DFT results

Calculations on trichloro(cyclopentadienyl)hafnium adsorbed on a full inhibitor layer of aniline (bound by aniline → C6H6N* + ½ H2; 5.4 per nm²), less one molecule per cell, on pristine Cu(111) (at a gas pressure of 10 Pa, in a 1.48 nm² simulation cell) with transition-state theory on optB88-vdW//r2SCAN+rVV10 (remark: not checked against measurements; with estimated vibrations) yield a log₁₀ of the equilibrium fractional surface coverage of the undissociated molecule at 250 °C, reactions excluded of -7.8.
With transition-state theory on HSE06-D3(BJ)//r2SCAN+rVV10, we obtain for methylsilane adsorbed on chlorine-passivated Si0.5Ge0.5(100)-(2×1) surface with a single Cl on every dimer atom (at a gas pressure of 10 Pa, in a 1.22 nm² simulation cell) (remark: not checked against measurements; one random arrangement of the alloy) a log₁₀ of the equilibrium fractional surface coverage of the undissociated molecule at 250 °C, reactions excluded of -8.7.
Calculations on MoCl5 adsorbed on a full inhibitor layer of bis(dimethylamino)dimethylsilane (bound by SiMe2(NMe2)2 → SiC4H12N* + C2H6N*; 1.1 per nm²), less one molecule per cell, on pristine TiN(100) (at a gas pressure of 10 Pa, in a 1.78 nm² simulation cell) with transition-state theory on r2SCAN+rVV10 (remark: not checked against measurements; with estimated vibrations) yield a log₁₀ of the equilibrium fractional surface coverage of the undissociated molecule at 400 °C, reactions excluded of 0.0.
With transition-state theory on HSE06-D3(BJ)//r2SCAN+rVV10, we obtain for (3-aminopropyl)triethoxysilane adsorbed on amorphous HfO2 with 6.7 OH per nm² (1.19 nm² cell, gas at 10 Pa) (remark: not checked against measurements; one patch of a glass that a learned potential made) a log₁₀ of the equilibrium fractional surface coverage of the undissociated molecule at 250 °C, reactions excluded of 0.0.
Calculations on tetrakis(dimethylamido)hafnium adsorbed on a full inhibitor layer of butanoic acid (bound by nPrCOOH + OH* → C4H7O2* + H2O; 3.4 per nm²) on OH-terminated amorphous SiO2 (4.1 OH nm⁻²) (at a gas pressure of 10 Pa, in a 1.45 nm² simulation cell) with transition-state theory on rev-vdW-DF2//r2SCAN+rVV10 (remark: not checked against measurements; one patch of a glass that a learned potential made; the slab has a lower form; with estimated vibrations) yield a log₁₀ of the equilibrium fractional surface coverage of the undissociated molecule at 250 °C, reactions excluded of -8.9.
With transition-state theory on optB88-vdW//r2SCAN+rVV10, we obtain for 1,3-dimethylimidazol-2-ylidene adsorbed on pristine Mo(110) (at a gas pressure of 10 Pa, in a 1.12 nm² simulation cell) (remark: not checked against measurements) a log₁₀ of the equilibrium fractional surface coverage of the undissociated molecule at 250 °C, reactions excluded of 0.0.
With transition-state theory on r2SCAN+rVV10, we obtain for MoO2Cl2 adsorbed on a full inhibitor layer of benzoic acid (bound by PhCOOH + NH2* → C7H5O2* + NH3; 4.3 per nm²), less one molecule per cell, on amorphous Si3N4 film surface with NH2 and NH site densities of 4.3 and 4.3 nm⁻², respectively (at a gas pressure of 10 Pa, in a 1.16 nm² simulation cell) (remark: not checked against measurements; one patch of a glass that a learned potential made; the slab has a lower form; with estimated vibrations) a log₁₀ of the equilibrium fractional surface coverage of the undissociated molecule at 400 °C, reactions excluded of -8.7.
Calculations on H2 adsorbed on amorphous WO3 with 4.1 OH per nm² (a model of tungsten's native oxide), carrying the product of Mo(CO)6 → Mo(CO)5* + CO (1.46 nm² cell, gas at 10 Pa) with transition-state theory on r2SCAN+rVV10 (remark: not checked against measurements; one patch of a glass that a learned potential made; the precursor's own reaction is doubtful) yield a log₁₀ of the equilibrium fractional surface coverage of the undissociated molecule at 250 °C, reactions excluded of -7.5.